Computed values

AlN(0001), with NH2 on three in four of the top Al atoms and NH3 on the rest, carrying the product of Mo(cht)(CO)3 → Mo(cht)(CO)2* + CO, H2 adsorbed, 10 Pa gas pressure, 1.00 nm² cell; transition-state theory on ωB97M-V//r²SCAN+rVV10 (remark: not checked against measurements; the polar slab has an unscreened field); log10 of the equilibrium fractional coverage by the intact molecule, ignoring reactions (250 °C): -7.1
amorphous HfO2 with 6.7 OH per nm², (cyclopentadienyl)tris(dimethylamido)zirconium adsorbed on a full inhibitor layer of butanethiol (bound by BuSH + OH* → C4H9S* + H2O; 3.3 per nm²), less one molecule per cell,, 1.19 nm² cell, gas at 10 Pa; transition-state theory on optB88-vdW//r²SCAN+rVV10 (remark: not checked against measurements; one patch of a glass that a learned potential made; with estimated vibrations); log10 of the equilibrium fractional coverage by the intact molecule, ignoring reactions (250 °C): -3.6
amorphous WO3 with an OH density of 4.1 nm⁻², as a model of native W oxide, tetrakis(dimethylamido)hafnium adsorbed on a full inhibitor layer of butylphosphonic acid (bound by BuPO3H2 + OH* → PC4H10O3* + H2O; 1.4 per nm²), 10 Pa gas pressure, 1.46 nm² cell; transition-state theory on optB88-vdW//r²SCAN+rVV10 (remark: not checked against measurements; one patch of a glass that a learned potential made; with estimated vibrations); log10 of the equilibrium fractional coverage by the intact molecule, ignoring reactions (250 °C): -4.8
clean TiN(100), (cyclopentadienyl)tris(dimethylamido)zirconium adsorbed on a full inhibitor layer of butanethiol (bound by BuSH → C4H9S* + ½ H2; 5.6 per nm²), 10 Pa gas pressure, 1.78 nm² cell; transition-state theory on r²SCAN+rVV10 (remark: not checked against measurements; the reference layer relaxed to a lower form; with estimated vibrations); log10 of the equilibrium fractional coverage by the intact molecule, ignoring reactions (250 °C): -10.6
amorphous Al2O3 with 7.2 OH per nm², WOCl4 adsorbed on a full inhibitor layer of (dimethylamino)trimethylsilane (bound by SiMe3(NMe2) + H* → SiC3H9* + C2H7N; 2.7 per nm²), less one molecule per cell,, 1.11 nm² cell, gas at 10 Pa; transition-state theory on r²SCAN+rVV10 (remark: not checked against measurements; one patch of a glass that a learned potential made; the adsorbed precursor has a lower state, perhaps behind a barrier; the slab has a lower form; with estimated vibrations); log10 of the equilibrium fractional coverage by the intact molecule, ignoring reactions (400 °C): -3.7
β-Si3N4(0001) with 6.0 OH and 6.0 NH per nm², carrying the product of O-H* + Mo(NtBu)2(NMe2)2 → O-Mo(NtBu)2(NMe2)* + HNMe2, H2 adsorbed, 10 Pa gas pressure, 1.50 nm² cell; transition-state theory on rev-vdW-DF2//r²SCAN+rVV10 (remark: not checked against measurements; the precursor's own reaction is doubtful; the slab has a lower form); log10 of the equilibrium fractional coverage by the intact molecule, ignoring reactions (250 °C): -7.4
bare Ta(110), MoF6 adsorbed, 1.23 nm² cell, gas at 10 Pa; transition-state theory on rev-vdW-DF2//r²SCAN+rVV10 (remark: this method missed its lab check on desorption; the adsorbed molecule has a nearly broken bond); log10 of the equilibrium fractional coverage by the intact molecule, ignoring reactions (250 °C): 0.0
a-SiO2 (4.1 OH/nm²), bis(N,N'-diisopropylacetamidinato)manganese adsorbed on a full inhibitor layer of (dimethylamino)trimethylsilane (bound by SiMe3(NMe2) + H* → SiC3H9* + C2H7N; 2.8 per nm²), less one molecule per cell,, 10 Pa gas pressure, 1.45 nm² cell; transition-state theory on optB88-vdW//r²SCAN+rVV10 (remark: not checked against measurements; crowded by its periodic images; one patch of a glass that a learned potential made; the slab has a lower form; with estimated vibrations); log10 of the equilibrium fractional coverage by the intact molecule, ignoring reactions (250 °C): -4.2
wurtzite ZnO(0001) surface hydroxylated with 5.6 OH/nm² at bridging sites, tetrakis(dimethylamido)hafnium adsorbed on a full inhibitor layer of (dimethylamino)trimethylsilane (bound by SiMe3(NMe2) + H* → SiC3H9* + C2H7N; 2.8 per nm²), less one molecule per cell,, 10 Pa gas pressure, 1.44 nm² cell; transition-state theory on HSE06-D3(BJ)//r²SCAN+rVV10 (remark: not checked against measurements; the polar slab has an unscreened field; with estimated vibrations); log10 of the equilibrium fractional coverage by the intact molecule, ignoring reactions (250 °C): -2.9
clean (111) facet of Cu, bis(ethylcyclopentadienyl)ruthenium adsorbed on a full inhibitor layer of butyl(dimethylamino)dimethylsilane (bound by SiMe2(nBu)(NMe2) → SiC8H20N* + ½ H2; 1.3 per nm²), 10 Pa gas pressure, 1.48 nm² cell; transition-state theory on optB88-vdW//r²SCAN+rVV10 (remark: not checked against measurements; with estimated vibrations); log10 of the equilibrium fractional coverage by the intact molecule, ignoring reactions (250 °C): -4.6
hydroxyl-covered hexagonal La2O3(0001) (OH coverage 10.0 nm⁻²), tricarbonyl(trimethylenemethane)ruthenium adsorbed on a full inhibitor layer of butanethiol (bound by BuSH + OH* → C4H9S* + H2O; 5.8 per nm²), 10 Pa gas pressure, 1.20 nm² cell; transition-state theory on rev-vdW-DF2//r²SCAN+rVV10 (remark: not checked against measurements; the slab has a lower form; the surface has many forms, and lower ones may exist; with estimated vibrations); log10 of the equilibrium fractional coverage by the intact molecule, ignoring reactions (250 °C): -11.9
bare C54-phase TiSi2(001), bis(ethylbenzene)molybdenum adsorbed, 10 Pa gas pressure, 1.57 nm² cell; transition-state theory on optB88-vdW//r²SCAN+rVV10 (remark: not checked against measurements; a structure isn't fully relaxed; the adsorbed molecule has a nearly broken bond; the slab has a lower form); log10 of the equilibrium fractional coverage by the intact molecule, ignoring reactions (250 °C): 0.0
clean (110) facet of Mo, H2 adsorbed on a full inhibitor layer of 2,2,6,6-tetramethyl-3,5-heptanedione (enol) (bound by Hthd → C11H19O2* + ½ H2; 1.3 per nm²), 10 Pa gas pressure, 1.54 nm² cell; transition-state theory on rev-vdW-DF2//r²SCAN+rVV10 (remark: r2SCAN+rVV10 missed its lab check on layers' densities and losses; a bond of the adsorbed molecule is much longer than in the gas); log10 of the equilibrium fractional coverage by the intact molecule, ignoring reactions (250 °C): -6.2
a-Si2N2O (NH2: 1.7 nm⁻², OH: 3.4 nm⁻², NH: 3.4 nm⁻²), tetrakis(dimethylamido)hafnium adsorbed on a full inhibitor layer of (dimethylamino)trimethylsilane (bound by SiMe3(NMe2) + H* → SiC3H9* + C2H7N; 2.5 per nm²), less one molecule per cell,, 10 Pa gas pressure, 1.18 nm² cell; transition-state theory on HSE06-D3(BJ)//r²SCAN+rVV10 (remark: not checked against measurements; one patch of a glass that a learned potential made; the slab has a lower form; with estimated vibrations); log10 of the equilibrium fractional coverage by the intact molecule, ignoring reactions (250 °C): -7.2
clean (0001) facet of Ru, (2,4-dimethylpentadienyl)(ethylcyclopentadienyl)ruthenium adsorbed on a full inhibitor layer of ethanol (bound by EtOH → C2H5O* + ½ H2; 5.7 per nm²), less one molecule per cell,, 10 Pa gas pressure, 1.57 nm² cell; transition-state theory on rev-vdW-DF2//r²SCAN+rVV10 (remark: not checked against measurements; with estimated vibrations); log10 of the equilibrium fractional coverage by the intact molecule, ignoring reactions (250 °C): -10.7
clean (110) facet of W, tetrakis(tert-butoxo)hafnium adsorbed on a full inhibitor layer of butanethiol (bound by BuSH → C4H9S* + ½ H2; 6.1 per nm²), less one molecule per cell,, 10 Pa gas pressure, 1.48 nm² cell; transition-state theory on r²SCAN+rVV10 (remark: not checked against measurements; the reference layer relaxed to a lower form; with estimated vibrations); log10 of the equilibrium fractional coverage by the intact molecule, ignoring reactions (250 °C): -8.9
disordered RuO2 layer on Ru(0001), with 3.8 OH per nm² (a model of ruthenium's native oxide), carrying the product of O-H* + MoOCl4 → O-MoOCl3* + HCl, H2 adsorbed, 10 Pa gas pressure, 1.57 nm² cell; transition-state theory on rev-vdW-DF2//r²SCAN+rVV10 (remark: not checked against measurements; its electronic state is in doubt; one patch of a glass that a learned potential made); log10 of the equilibrium fractional coverage by the intact molecule, ignoring reactions (250 °C): -8.6
Si(100)-(2×1), with one OH and one H on each dimer, and every OH on the same side of the row, bis(cyclopentadienyl)ruthenium adsorbed, 1.18 nm² cell, gas at 10 Pa; transition-state theory on optB88-vdW//r²SCAN+rVV10 (remark: not checked against measurements); log10 of the equilibrium fractional coverage by the intact molecule, ignoring reactions (250 °C): -4.5
2×1 reconstruction of the Si0.5Ge0.5 (100) surface terminated with one hydrogen per dimerized atom, bis(ethylcyclopentadienyl)ruthenium adsorbed, 10 Pa gas pressure, 1.22 nm² cell; transition-state theory on HSE06-D3(BJ)//r²SCAN+rVV10 (remark: not checked against measurements; one random arrangement of the alloy); log10 of the equilibrium fractional coverage by the intact molecule, ignoring reactions (250 °C): -6.2
GaN(0001) with 0.75 ML OH + 0.25 ML H2O on the surface Ga atoms, tetrakis(dimethylamido)hafnium adsorbed, 10 Pa gas pressure, 1.05 nm² cell; transition-state theory on optB88-vdW//r²SCAN+rVV10 (remark: not checked against measurements; a lower, reacted state exists; the polar slab has an unscreened field; the slab has a lower form); log10 of the equilibrium fractional coverage by the intact molecule, ignoring reactions (250 °C): -8.3
clean (0001) facet of Co, dicarbonyl(cyclopentadienyl)cobalt adsorbed on a full inhibitor layer of butanethiol (bound by BuSH → C4H9S* + ½ H2; 6.1 per nm²), 10 Pa gas pressure, 1.47 nm² cell; transition-state theory on rev-vdW-DF2//r²SCAN+rVV10 (remark: not checked against measurements; with estimated vibrations); log10 of the equilibrium fractional coverage by the intact molecule, ignoring reactions (250 °C): -11.1
uncovered cubic TaN(100) in a distorted form, tris(acetylacetonato)ruthenium adsorbed, 10 Pa gas pressure, 1.54 nm² cell; transition-state theory on r²SCAN+rVV10 (remark: not checked against measurements; a structure isn't fully relaxed; crowded by its periodic images; the adsorbed molecule has a nearly broken bond; the ideal slab's distortion is peculiar to this cell); log10 of the equilibrium fractional coverage by the intact molecule, ignoring reactions (250 °C): 0.0
a-MoO3 with 4.1 OH/nm² (Mo native oxide model), bis(ethylcyclopentadienyl)ruthenium adsorbed on a full inhibitor layer of 3-hexyne (bound by hexyne + H* → C6H11*; 2.7 per nm²), less one molecule per cell,, 10 Pa gas pressure, 1.46 nm² cell; transition-state theory on rev-vdW-DF2//r²SCAN+rVV10 (remark: not checked against measurements; one patch of a glass that a learned potential made; with estimated vibrations); log10 of the equilibrium fractional coverage by the intact molecule, ignoring reactions (250 °C): -8.2
Cu2O(100) with 5.6 bridging OH per nm² (a model of copper's native oxide), carrying the product of O-H* + Ru(EtCp)(dmpd) → O-Ru(EtCp)* + Hdmpd, H2 adsorbed, 10 Pa gas pressure, 1.43 nm² cell; transition-state theory on HSE06-D3(BJ)//r²SCAN+rVV10 (remark: not checked against measurements; its electronic state is in doubt; the precursor's own reaction is doubtful); log10 of the equilibrium fractional coverage by the intact molecule, ignoring reactions (250 °C): -7.6